r2SCAN run on stannite-type copper cadmium tin selenide finished: Cu 3d projected DOS at the Fermi level (states/eV per Cu atom) = 0.006, Cd 4d projected DOS at the Fermi level (states/eV per Cd atom) = 0.00, Sn 5s projected DOS at the Fermi level (states/eV per Sn atom) = 0.00, Sn 5p projected DOS at the Fermi level (states/eV per Sn atom) = 0.00, Se 4p projected DOS at the Fermi level (states/eV per Se atom) = 0.004
r2SCAN run on orthorhombic tungsten diboride in Pmmn finished: W 5d projected DOS at the Fermi level (states/eV per W atom) = 0.30, B 2p projected DOS at the Fermi level (states/eV per B atom) = 0.053
HSE06 run on cubic Pu3NaCs4O12 in Im-3m finished: calculated smallest valence-to-conduction band separation at the same k-point = 2.31 eV
r2SCAN shifted to the HSE06 gap run on trigonal GaBaSiH in P3m1 finished: n_⊥c (λ = 589 nm) = 4.61, n_c(589 nm) = 3.76
r2SCAN run on Hf2Ir5Sn in Pbam finished: interband ε_2 at 3 eV = 25, interband ε_2 at 5 eV = 12
r2SCAN run on skutterudite Os4LaSb12 finished: density of states at the Fermi level with spin-orbit coupling = 0.59 per eV per atom
r2SCAN+rVV10 run on monoclinic Nb2TlPS10 in Pc finished: average QTAIM atomic volume of Tl = 32.5 Å^3, average QTAIM atomic volume of Nb = 12.1 Å^3, average QTAIM atomic volume of P = 9.5 Å^3, average QTAIM atomic volume of S = 25.3 Å^3
r2SCAN run on orthorhombic MnLaN2 in Pmmn finished: Pugh's ratio B/G = 1.75, longitudinal acoustic velocity = 6.48 km/s, transverse wave speed c_T = 3.69 km/s, v_m = 4.10 km/s, Debye temp. = 514 K, minimum lattice thermal conductivity = 1.4 W/mK
r2SCAN run on Au6Zn6Ga in P6/mmm finished: unscreened plasma energy of the conduction electrons = 6.32 eV, lowest principal unscreened plasma frequency = 6.25 eV, lowest plasmon frequency = 10.28 eV, −Re(ε)/Im(ε) at a wavelength of 633 nm = 1.1, fraction of incident sunlight absorbed by an opaque specimen = 21 %, daylight transmission at 10 nm thickness = 20 %
r2SCAN run on triclinic calcium orthoborate in P-1 finished: hole effective mass at 17° from the b axis = 1.1 m_e, hole effective mass at 20° from [1−1−1] = 1.7 m_e, hole effective mass at 9° from [111] = 11 m_e
r2SCAN shifted to the HSE06 gap run on monoclinic PuScCa2O6 in P21/c finished: static index of refraction (electronic only) = 2.02, electronic dielectric constant = 4.09, refractive index at a wavelength of 589 nm = 2.07, long-wavelength Δn = 0.029, optical anisotropy Δn (589 nm) = 0.032, V-number = 28
r2SCAN run on tetragonal Zn4Pt3MgSr2 in P-4m2 finished: average QTAIM atomic volume of Sr = 18.3 Å^3, average QTAIM atomic volume of Mg = 7.2 Å^3, average QTAIM atomic volume of Pt = 29.0 Å^3, average QTAIM atomic volume of Zn = 17.4 Å^3
r2SCAN run on K3Tb2ErO6 in C2/m finished: O 2p orbital occupancy per atom = 5.0, O 2p-band center vs. VBM (occupied states) = -1.07 eV
r2SCAN run on orthorhombic Am3LaN4 in Cmmm finished: Am 5f orbital occupancy per atom = 6.3, Am 5f-band center vs. E_F (occupied states) = -0.78 eV, N 2p orbital occupancy per atom = 3.9, N 2p-band center vs. E_F (occupied states) = -2.54 eV
r2SCAN run on Y5Cu2Bi in I4/mcm finished: R at λ = 450 nm = 34 %, R at λ = 550 nm = 41 %, R at λ = 633 nm = 53 %, R at λ = 650 nm = 54 %
r2SCAN run on orthorhombic tripotassium phosphate in Pnma finished: incompressibility = 43 GPa
r2SCAN run on tetragonal Ga2Rh4MgSc in P4/mmm finished: magnitude of the Mg quadrupole coupling constant = 0.233 MHz, highest zero-field quadrupole resonance frequency of the Mg nuclei = 0.070 MHz, principal EFG component V_zz at the Rh site = -1.77 ×10²¹ V/m², asymmetry parameter of the electric field gradient at Rh = 0.39
r2SCAN run on rhombohedral VPdS2 in R-3m finished: magnitude of the S quadrupole coupling constant = 2.24 MHz, highest zero-field quadrupole resonance frequency of the S nuclei = 1.12 MHz
r2SCAN+rVV10 run on Rb3PaPu2S6 in C2/m finished: product of resistivity and electron mean free path along the least favourable axis = 601 ×10⁻¹⁶ Ω m², charge-current spin polarization P_j = 100 %
r2SCAN run on BaBiO2Cl in Cmcm finished: electron effective mass m_e* along the c direction = 0.49 m_e, electron effective mass along a = 1.0 m_e, electron effective mass along b = 3.4 m_e
r2SCAN run on tetragonal PtPd2CaB in P4mm finished: electronic DOS at the Fermi energy = 0.27 per eV per atom
r2SCAN+rVV10 run on hexagonal TcRb6P4 in P63mc finished: volume per atom = 34.5 Å3/atom
r2SCAN+rVV10 run on La2GeP in Cmcm finished: shortest Ge–Ge distance = 2.71 Å, nearest-neighbour La–P distance = 2.88 Å
r2SCAN run on MnFe2Rh in I-4m2 finished: plasma frequency ω_p = 3.95 eV, v_F,rms = 2.91 ×10⁵ m/s, λ × ρ_0 = 10.9 ×10⁻¹⁶ Ω m², min. plasma freq. = 3.55 eV, maximum plasma energy ħω_p = 4.65 eV, ρλ along the most favorable axis = 9.40 ×10⁻¹⁶ Ω m²